DFT results

According to B3LYP-D4/C-PCM with no outer waters, Au(C$_2$H$_8$N$_2$)(OH)(H$_2$O)²⁺ (aq) (square planar, singlet, ligand bound by 2 amine N; ligand, in any protonation state: ethylenediamine) has a highest harmonic wavenumber of 3756 cm-1.
At the ωB97M-V/C-PCM//B3LYP-D4 level, Si–N bond rupture upon HF attack on the silicon nitride model compound Si(OH)$_3$-NHSi(NH$_2$)$_3$ in aqueous media (extra explicit waters: 3, etchant: 1 M, mechanism: associative) (remark: this method missed its lab check; ωB97M-V's Si-N barriers are far below those from measured etch rates) shows a Gibbs energy barrier at 25 °C (largest rise from the reactants or any minimum reached first) of 43.2 kJ/mol and a log10 of the Eyring rate per bond in s⁻¹ (25 °C, 1 mol/L of etchant) of 5.2.
At the DFT-HSE06 level, a Si dangling bond backed by two Si and one O, with the dangling-bond Si swapped for B, near the HfSiO$_4$ interface on Si(001) (0.7 Å deep in Si, interface 1, top HfSiO$_4$/Si(001) interface) (remark: one site in one model) shows a net spin moment (charge state 0) of 0.00 μB, a length of the B atom's shortest bond, to O (charge state 0) of 1.350 Å and an intrinsic atomic orbital (IAO) charge of the B atom (charge state 0) of 0.31 e.
At the optB88-vdW//rev-vdW-DF2 level, the dissociation of CH$_3$CHCHC* into CH$_2$CHCHC* and H* on the Si-terminated HfSi(210) surface (lattice parameters b < c < a) (remark: not checked against measurements) shows a reaction energy (each species adsorbed separately) of 0.31 eV.
According to DFT-r2SCAN, Cl_i defect in amorphous In-Ga-Zn oxide, cation ratio In:Ga:Zn = 2:1:1 (charge -1, as a chloride ion, with Cl bonded to Ga at 2.49 Å, In at 2.68 Å, In at 2.74 Å, In at 2.93 Å) (remark: a learned potential made the glass) has a highest harmonic wavenumber of the defect's atoms, with the host held of 251 cm-1 and a Bader charge of that Cl of -0.69 e.
At the ωB97X-D3(BJ) level, the product-side complex on the gas-phase ligand-exchange pathway from SiF$_2$(CH$_2$CH$_3$)$_2$ + Zn(C$_2$H$_5$)$_2$ to SiF(CH$_2$CH$_3$)$_3$ + Zn(C$_2$H$_5$)F (2S+1 = 1) shows a Si-F distance (bond that the reaction breaks) of 3.28 Å, a Si-F Mayer bond order (bond that the reaction breaks) of 0.00, a Zn-C distance (bond that the reaction breaks) of 3.66 Å, a Zn-C Mayer bond order (bond that the reaction breaks) of 0.00, a Si-C distance (bond that the reaction forms) of 1.86 Å and a Si-C Mayer bond order (bond that the reaction forms) of 1.11.
At the DFT-r2SCAN level, an O atom (bonded to 3 Ga and 1 Zn; to 2 Ga and 1 Zn without the defect; 2.74 Å from the defect) at an O vacancy holding one H (charge +1; as H on metal; the missing O was bonded to 3 Ga; nearest metals Ga at 1.6 Å, Ga at 1.9 Å, Ga at 3.0 Å, Ga at 3.2 Å and Ga at 3.6 Å) in amorphous oxide of Ga and Zn in the atomic ratio 5:1 (remark: not checked against measurements; a learned potential made the glass; includes a lasting rearrangement of the glass; without the cell's charged background, about 0.2 eV higher per unit of positive charge; with the core hole its sign may differ) shows an initial-state O 1s binding-energy shift (relative to its element's mean in the defect-free film) of 0.65 eV and an initial-state O 1s binding-energy shift (relative to the same atom without the defect) of 1.19 eV.
At the DD-r2SCAN level, the Y$_{Zr}$ defect in monoclinic ZrO$_2$ (total spin moment of 2 μB in the +1 charge state and 1 μB in the 0 charge state, with a metastable structure in the +1 charge state) (remark: the same atoms are lower as another defect; the host also self-traps holes; such values missed their lab check) shows a vertical photoionization energy (hole release from charge +1) of 1.96 eV.
At the r2SCAN molecular dynamics level, the recoil ejection of O from the surface of bare amorphous HfO$_2$ (individual trajectory of oxygen recoiling perpendicularly outward from 2.20 Å below the slab's highest atom, initial kinetic energy 11.48 eV, 4 O–Hf bonds to the surface, 0 K, 1.19 nm² cell) (remark: a learned potential made the glass) shows a magnetic moment within the O's atomic spheres (at 4.64 fs) of 0.00 μB, a magnetic moment within the O's atomic spheres (at 9.56 fs) of 0.00 μB, a magnetic moment within the O's atomic spheres (at 14.14 fs) of 0.00 μB, a magnetic moment within the O's atomic spheres (at 20.7 fs) of 0.53 μB, a magnetic moment within the O's atomic spheres (at 28.84 fs) of 0.99 μB and a magnetic moment within the O's atomic spheres (at 36.77 fs) of 1.07 μB.
According to DFT-r2SCAN, SiGe (space group F-43m) doped with 3.7×10²⁰ cm⁻³ V occupying 1.56% of the Ge sublattice (periodically doped ordered alloy, neutral impurities, r2SCAN cell parameters from before doping, excluding SOC) (remark: not checked against measurements) has a number of free holes per dopant of 1.
According to r2SCAN+rVV10, polar Pca2₁ Hf$_{0.5}$Zr$_{0.5}$O$_2$ with cation-site fractions of 3.12% Ge and 3.12% Ti (σ = 0, one Hf$_{15}$Zr$_{15}$GeTiO$_{64}$ SQS supercell, coherent polarization reversal with polar/spacer layer exchange) (remark: not checked against measurements; another path to the same state is lower) has a switching barrier of 62.2 meV per formula unit.
At the DFT-HSE06 level, a Zn$_{Al}$-C$_{N}$ pair in w-AlN (charge -1, spin 1/2, about C3v symmetry, nucleus: Al with 4 N at 1.89 to 1.93 Å, 2.86 Å from the atom with the most spin) shows a quadrupole coupling eQVzz/h of ²⁷Al of 4.05 MHz, a field-gradient asymmetry η of 0.00, a net spin on the atom (in its Voronoi cell) of 0.005 electrons, a net p spin on the atom (in its PAW sphere) of -0.002 electrons and a net d spin on the atom (in its PAW sphere) of 0.001 electrons.
At the transition-state theory on r2SCAN+rVV10 level, the reaction O-H* + O-AlMe2* → (O)2AlMe* + CH4 (later ligand exchange; following O-H* + AlMe3 → O-AlMe2* + CH4; the grafted Al is bonded to one O and one OH of the surface) on hydroxylated hexagonal La2O3(0001), with 10.0 OH per nm² (1.20 nm² cell) (remark: this method missed its lab check on barriers; may be largely strain; other bonds change too) shows a log10 of the rate constant of crossing the barrier in s⁻¹ (100 °C) of -3.2, a log10 of the rate constant of crossing the barrier in s⁻¹ (200 °C) of 0.0, a log10 of the rate constant of crossing the barrier in s⁻¹ (300 °C) of 2.2 and a log10 of the rate constant of crossing the barrier in s⁻¹ (400 °C) of 3.6.
At the r2SCAN-D4//ωB97X-D3(BJ) level, the gas-phase protolysis Sc(Me-amd)3 + H2O2 → Sc(Me-amd)2(OOH) + HMe-amd (HMe-amd: N,N'-dimethylacetamidine, Me-amd: N,N'-dimethylacetamidinate) (remark: the same calculation in ωB97M-V missed its lab check on activation energies; the saddle lies below the separated products) shows an activation enthalpy at 298 K (from separated reactants, singlet path) of -75.3 kJ/mol.
At the r2SCAN+rVV10 level, the etch step (*Si)(*SiH)Si(OH)2 + OH(g) → Si-O-Si, with the radical bridging the two atoms whose bond has parted (OH• breaking the Si-Si chain bond; once the site has reacted with 1 H2O) on Si(110) with every top Si atom bearing a single H (surface unit cell of 1.25 nm²) (remark: not checked against measurements) shows a reaction energy (from the separated reactants to the product) of -2.53 eV.
At the DFT-r2SCAN level, interstitial F (F$_{i}$) diffusion in Pd (Fm$\bar{3}$m) (at the top of the highest barrier on the 3D diffusion pathway, 4 Pd neighboring F) (remark: run without spin, though r2SCAN would give the crystal moments) shows a Bader charge of F of -0.66 e and a Bader volume of F of 8.1 Å³.
At the r2SCAN+rVV10 level, one adsorbed Pb atom on an Cu(110) substrate shows a distance to the nearest Cu atom (at the easiest hop's saddle) of 2.56 Å, a height above the clean surface's outermost atom (at the easiest hop's saddle) of 1.61 Å, a Bader charge (at the easiest hop's saddle) of 0.29 e and a magnitude of its Hirshfeld spin moment (at the easiest hop's saddle) of 0.00 μB.
According to rev-vdW-DF2, the band of the Si-O stretch of O bonded to Ga and Si (mixed with the Ga-O stretch of O bonded to Ga and Si; one mode per cell) at the reacting site after the step Ga-O-H* + HfCl4 → Ga-O-HfCl3* + HCl (earlier: GaMe3 binds at O-H and loses Me as CH4, then H2O replaces the grafted group's Me with OH, releasing CH4 (twice)) on α-cristobalite SiO$_2$(101) surface with 4.9 single silanol groups per nm² (1.6 nm² supercell) (remark: not checked against measurements; the product may have lower forms) has an infrared intensity (per cell, field normal to the surface) of 230 km/mol.
At the DFT-r2SCAN level, an O atom (bonded to 2 Ga and 1 Zn; 3.11 Å from the defect) at an O vacancy with one H 2.2 Å away (charge -1; as H on metal; the missing O was bonded to 2 Ga and 1 Zn; the metals nearest to the vacant site are Ga at 1.6 Å, Zn at 1.7 Å, Ga at 2.7 Å, Zn at 3.1 Å and Zn at 3.2 Å) in In-Ga-Zn oxide (amorphous, 1:1:2 metal atomic ratio) (remark: such values missed their lab check; a learned potential made the glass; metals trap two of the electrons, and in HSE06 such forms are almost never as stable as charge +1; includes a lasting rearrangement of the glass) shows a quadrupole coupling C_Q of ¹⁷O of 4.12 MHz and a field-gradient asymmetry η of 0.46.
According to transition-state theory on r2SCAN+rVV10, the reaction In-O + H2 → In-H + H-O of one molecule with one In-O bond in vitreous InGaZnO$_4$ (for a single typical 2.19 Å bond, target In 6-fold coordinated by O, leaving O 4-fold by In at 108°, 112° and 139° to the bond) (remark: not checked against measurements; a learned potential made the glass; other bonds change too; the search is unsure in glasses with a metal; reducing the cations instead may be far more favourable; no tunnelling or back reaction) has a log10 of the rate constant in s⁻¹ (once the molecule is beside the bond, 400 °C) of 6.6, a log10 of the rate per bond in s⁻¹ (in equilibrium with the gas at 1 bar, 400 °C) of -5.5, a log10 of the rate constant in s⁻¹ (once the molecule is beside the bond, 900 °C) of 9.3 and a log10 of the rate per bond in s⁻¹ (in equilibrium with the gas at 1 bar, 900 °C) of -0.2.
At the DFT-PBEsol level, beryllium and zirconium co-doped zinc blende GaN, 16.7 at.% Be and 16.7 at.% Zr on the cation sublattice (zero stress, one Ga$_{32}$Be$_8$Zr$_8$N$_{48}$ special quasirandom structure (SQS)) (remark: not checked against measurements; sensitive to the k-mesh or electronic state) shows an energy relative to the wurtzite phase of 23.2 meV per formula unit.
According to LAK on r2SCAN geometries, an O atom (bonded to 2 In and 2 Ga; 3.70 Å from the defect) at interstitial H (charge -1; as H on metal; nearest metals In at 1.8 Å, In at 1.9 Å, Zn at 3.0 Å, In at 3.2 Å and Ga at 3.2 Å) in amorphous In-Ga-Zn oxide (In:Ga:Zn = 3:2:1) (remark: such values missed their lab check; a learned potential made the glass; usually not the lowest form at this charge; includes a lasting rearrangement of the glass; the sign means little, as η is near 1) has a quadrupole coupling C_Q of ¹⁷O of 2.34 MHz.
According to HSE06 on r2SCAN geometries, an O atom (neighbours Zn at 1.88 Å (which has 4 O), Ga at 1.88 Å (4 O), Ga at 1.90 Å (5 O); 2.03 Å from the defect) at an O vacancy (charge +2; the missing O was bonded to 1 In, 2 Ga and 1 Zn; nearest metals Ga at 1.9 Å, Zn at 2.2 Å, In at 2.3 Å, Ga at 2.4 Å and Ga at 3.5 Å) in amorphous In-Ga-Zn oxide (In:Ga:Zn = 1:4:1) (remark: such values missed their lab check; a learned potential made the glass; includes a lasting rearrangement of the glass) has a quadrupole coupling C_Q of ¹⁷O of 6.47 MHz and a field-gradient asymmetry η of 0.37.
At the rev-vdW-DF2 level, a parallel bilayer of H-WTe2 on PtS2 midway between AbC AbA and AbC BcB stacking (site order bottom to top, uppercase = anion, coherently strained layers) (remark: not checked against measurements; sensitive to the choice of valence shells) shows an energy relative to AbC AbA stacking of 13.92 meV per unit cell and an interlayer spacing between the facing atomic planes of 3.267 Å.